compound	symmetry	case	method	remark	result
N2 Sr1 Zn2	P-3m1	-	HSE06 + spin-orbit coupling	-	conductivity-to-relaxation-time ratio (undoped, a direction, 900 K) 0.00022 ×10¹⁸ per Ω m s; undoped conductivity σ along lattice vector c divided by scattering time τ at 900 K 0.00020 ×10¹⁸ per Ω m s
Cu1 Li1 O2	C2/m	-	r2SCAN	-	mean on-site interatomic force constant (IFC) for Li 44 N/m; mean on-site interatomic force constant (IFC) for Cu 438 N/m; mean on-site interatomic force constant (IFC) for O 220 N/m
Al2 Ca4 O11 Si2	C2	-	r2SCAN	-	isochoric specific heat capacity (298 K) 0.752 J g⁻¹ K⁻¹
Ag2 F1 O3 P1	C2/c	-	r2SCAN + spin-orbit coupling	The undoped crystal's own electrons and holes change the coefficient by 10 μV/K or more up to 10¹⁸ per cm³ at 900 K, and the second set's often at heavier doping and lower temperature too. Those values hang on the gap, and on giving electrons and holes the same relaxation time. r2SCAN usually makes a gap too narrow. HSE06 gives these bands a gap of 2.65 eV; The holes are so heavy that they may hop rather than move in bands, which the calculation assumes	Seebeck coefficient at zero doping and 900 K with 1/τ(E) ∝ DOS(E) -724 μV K⁻¹
In2 Mg3 Se6	R3	valence-band holes	HSE06 + spin-orbit coupling	-	Seebeck coefficient at 900 K and a carrier concentration of 1e+18 cm⁻³ 692 μV K⁻¹; Seebeck coefficient at 900 K and a carrier concentration of 1e+19 cm⁻³ 494 μV K⁻¹; Seebeck coefficient at 900 K and a carrier concentration of 1e+20 cm⁻³ 298 μV K⁻¹; Seebeck coefficient at 900 K and a carrier concentration of 1e+21 cm⁻³ 119 μV K⁻¹
Ca4 P2 Se1	Fd-3m	-	r2SCAN + spin-orbit coupling	-	Seebeck coefficient at zero doping and T = 900 K -598 μV K⁻¹
AgCr2Se4	Fd-3m	-	r2SCAN	-	volume 21.7 A^3/atom
Cd1 Mg1 Se2	R3m	-	r2SCAN+rVV10 and r2SCAN	-	longitudinal e_max 0.29 C/m²; largest longitudinal piezoelectric charge coefficient 6.1 pC/N; maximum shear piezoelectric charge constant 10.3 pC/N; unsigned hydrostatic piezo coefficient dh 0.2 pC/N; largest longitudinal piezoelectric voltage constant 84.7 mV m/N; maximum thickness-mode electromechanical coupling coefficient k_t² 1.4 %
Ca7 Cl2 H12	P-6	300 K	r2SCAN	-	frequency at which the normalised accumulated lattice thermal conductivity reaches 50% 98 cm⁻¹; frequency at which the normalised accumulated lattice thermal conductivity reaches 90% 165 cm⁻¹
Be2 Cu1 Ga1 Se4	I-42m	-	r2SCAN	-	Cu c-axis RMS displacement at 298 K 0.108 Å; √⟨u_⊥c²⟩ of Cu at 298 K 0.111 Å; Be c-axis RMS displacement at 298 K 0.101 Å; √⟨u_⊥c²⟩ of Be at 298 K 0.100 Å; Ga c-axis RMS displacement at 298 K 0.086 Å; √⟨u_⊥c²⟩ of Ga at 298 K 0.089 Å
F6 Na2 Pt1	P321	-	r2SCAN	-	maximum polar-mode LO frequency ωLO 618 cm⁻¹
Ag1 Ba2 F1 O2	R-3m	-	r2SCAN	-	largest phonon frequency in the Brillouin zone 585 cm⁻¹; highest LO phonon frequency at Γ 585 cm⁻¹; average phonon wavenumber 193 cm⁻¹; Debye temperature from the mean phonon frequency 371 K; width of the widest forbidden frequency range between phonon bands 77 cm⁻¹; zero-point energy correction 36.0 meV per atom